Simulation summary

Formula; System; Functional; Remark; Bond dissociation energy at 0 K [eV]
CHCl2 + Br channel of gas-phase CHCl2Br dissociation; -; CCSD(T)//ωB97X-D3(BJ); not checked against measurements; 2.49
removal of SiH3 from gaseous Si(SiH3)3 to leave Si(SiH3)2; -; B2GP-PLYP-D3(BJ)//ωB97X-D3(BJ); not checked against measurements; 2.72
gas-phase dissociation SiF(NHMe) → SiF + NHMe; -; CCSD(T)//ωB97X-D3(BJ); not checked against measurements; 4.42
GeClBr2 + Cl channel of gas-phase GeCl2Br2 dissociation; -; ωB97M-V//ωB97X-D3(BJ); not checked against measurements; 3.68
gas-phase dissociation nBuOH → CH3CH2CH2CHOH + H; parent molecule: 1-butanol; ωB97M-V//ωB97X-D3(BJ); not checked against measurements; 3.99
GeH(GeH3) + H channel of gas-phase GeH2(GeH3) dissociation; -; B2GP-PLYP-D3(BJ)//ωB97X-D3(BJ); not checked against measurements; 2.46
gas-phase dissociation LaCl3(OMe2) → LaCl2(OMe2) + Cl; -; B2GP-PLYP-D3(BJ)//ωB97X-D3(BJ); not checked against measurements; 5.58
gas-phase dissociation Hguan → (CH3)2CHNHC(N(CH3)2)NC(CH3)2 + H; parent molecule: N,N'-diisopropyl-N'',N''-dimethylguanidine; PBE0-D3(BJ)//ωB97X-D3(BJ); not checked against measurements; 3.52
removal of one fluorine atom from a free CF3CF=CH2 molecule to leave CH2CFCF2; parent molecule: 2,3,3,3-tetrafluoropropene; B2GP-PLYP-D3(BJ)//ωB97X-D3(BJ); not checked against measurements; 4.95
gas-phase dissociation Se(NH2)(OiPr) → Se(NH2) + OiPr; -; CCSD(T)//ωB97X-D3(BJ); not checked against measurements; 2.41
vapor-phase Ir(NH2) splitting into one iridium atom and NH2; -; CCSD(T)//ωB97X-D3(BJ); not checked against measurements; 3.11
gas-phase dissociation GeMe(OMe) → Ge(OMe) + CH3; -; PBE0-D3(BJ)//ωB97X-D3(BJ); not checked against measurements; 2.73
removal of NCO from gaseous Ti(NCO)4 to leave Ti(NCO)3; -; PBE0-D3(BJ)//ωB97X-D3(BJ); not checked against measurements; 4.12
reaction RhI(g) → Rh(g) + I(g); -; CCSD(T)//ωB97X-D3(BJ); "not checked against measurements; includes a large, rough spin-orbit shift; a ground state's spin is unsure; an atom's spin-orbit lowering may be too small"; 2.57
gas-phase dissociation BCl(OEt) → BCl + OEt; -; B2GP-PLYP-D3(BJ)//ωB97X-D3(BJ); "not checked against measurements; a structure keeps a stray imaginary mode"; 4.26
gas-phase dissociation TiCpBr → TiCp + Br; -; PBE0-D3(BJ)//ωB97X-D3(BJ); "not checked against measurements; a ground state's spin is unsure"; 4.84